CaYZn2 (space group Fm-3m) | r²SCAN | Im ε_inter at ħω = 3 eV 12 | Im ε_inter at ħω = 5 eV 5.6
SrLaC4 (space group C2/m) | r²SCAN | Im ε_inter at ħω = 0.5 eV 2.9 | Im ε_inter at ħω = 0.75 eV 19 | Im ε_inter at ħω = 1 eV 6.2 | Im ε_inter at ħω = 1.25 eV 2.4 | Im ε_inter at ħω = 1.5 eV 1.2 | Im ε_inter at ħω = 2 eV 0.40
La2Pd3AuSb4 (space group P-4m2) | r²SCAN | Im ε_inter at ħω = 0.5 eV 62 | Im ε_inter at ħω = 0.75 eV 46 | Im ε_inter at ħω = 1 eV 26 | Im ε_inter at ħω = 1.25 eV 18 | Im ε_inter at ħω = 1.5 eV 17 | Im ε_inter at ħω = 2 eV 19
CaAlB14 (space group Imma) | r²SCAN | Im ε_inter at ħω = 0.5 eV 4.2 | Im ε_inter at ħω = 0.75 eV 4.2 | Im ε_inter at ħω = 1 eV 8.3 | Im ε_inter at ħω = 1.25 eV 15 | Im ε_inter at ħω = 1.5 eV 4.1 | Im ε_inter at ħω = 2 eV 2.2
ScZrRhIr (space group F-43m) | r²SCAN | Im ε_inter at ħω = 3 eV 9.1 | Im ε_inter at ħω = 5 eV 14
Ni4ZnSi (space group C2/m) | r²SCAN | Im ε_inter at ħω = 0.5 eV 70 | Im ε_inter at ħω = 0.75 eV 38 | Im ε_inter at ħω = 1 eV 31 | Im ε_inter at ħω = 1.25 eV 24 | Im ε_inter at ħω = 1.5 eV 18 | Im ε_inter at ħω = 2 eV 12
La2PdGe3 (space group Fmmm) | r²SCAN | Im ε_inter at ħω = 3 eV 15 | Im ε_inter at ħω = 5 eV 8.9
W4Cr (space group I4/m) | r²SCAN | Im ε_inter at ħω = 0.5 eV 32 | Im ε_inter at ħω = 0.75 eV 30 | Im ε_inter at ħω = 1 eV 25 | Im ε_inter at ħω = 1.25 eV 22 | Im ε_inter at ħω = 1.5 eV 27 | Im ε_inter at ħω = 2 eV 29